Calculated properties

Formula; Symmetry; Case; Method; Remark; Density of states within about 0.4 eV of the Fermi level [states/eV per atom]
BaPd2Ge; #194; -; DFT-HSE06; -; 0.476
NiCu3; #12; neutral He_i defect, supercell of 32 atoms; DFT-r2SCAN; -; 0.439
TiTaCo3Cu; #160; Zr_Ti defect, substituted fraction x = 1/4; DFT-r2SCAN; -; 1.215
MoTaNbAlC3; #6; -; DFT (LDA); -; 0.371
Rh2Pt9Au; #123; -; DFT-HSE06; -; 0.985
CaFeNiSi2; #119; Zn_Fe defect, substituted fraction x = 1/5; DFT-PBEsol; -; 0.595
Cu11Ga3; #6; Cd_Ga defect (site 1 of 2), substituted fraction x = 1/6; DFT (LDA); -; 0.292
ZrPtIn; #216; -; BEEF-vdW; doubtful: the average over energy may be far from the value at the Fermi level itself, and can even change the other way; 1.236
HfWZn4; #216; neutral v_W defect, supercell of 24 atoms; MS0; doubtful: the average over energy may be far from the value at the Fermi level itself, and can even change the other way; 0.544
Mo2Cr; P-3m1; Re substituting for Mo, 1 in 18; TASK; doubtful; 0.689
CaYIr4; #216; Lu_Y defect, substituted fraction x = 1/4; HISS; -; 0.549
La2AgSi3; #187; neutral O_i defect, supercell of 24 atoms; DFT-HSE06; -; 0.364